According to DFT-PBEsol, the (001) NaCl-type InP surface (thickness t = 13.7 Å) has a density of states within about 0.2 eV of the Fermi energy of 0.527 states/eV per atom.

According to DFT (LDA), the (100) Pd2CaGe2 surface in I4/mmm (thickness t = 6.4 Å) has a density of states within about 0.2 eV of the Fermi energy of 0.549 states/eV per atom.

At the DFT-PBE level, Fe5Ni in Cmmm (remark: doubtful) shows a density of states within about 0.2 eV of the Fermi energy of 0.790 states/eV per atom.

At the DFT-PBE level, the (11-20) surface of CoAg in P-6m2 (5.4 Å film) (remark: doubtful) shows a density of states within about 0.2 eV of the Fermi energy of 1.283 states/eV per atom.

According to DFT-PBE, the (10-10) NiRu surface in R-3m (thickness t = 5.2 Å) has a density of states within about 0.2 eV of the Fermi energy of 1.871 states/eV per atom.

According to PBE+D3(BJ), a sheet of MoReS4 in Pm (2 layers) has a density of states within about 0.2 eV of the Fermi energy of 0.487 states/eV per atom.

At the optB88-vdW level, CuIrGe2 in Pnnm shows a density of states within about 0.2 eV of the Fermi energy of 0.364 states/eV per atom.

According to DFT-PBE, a (100) thin film of NiGe (~8 Å thick) has a density of states within about 0.2 eV of the Fermi energy of 0.554 states/eV per atom.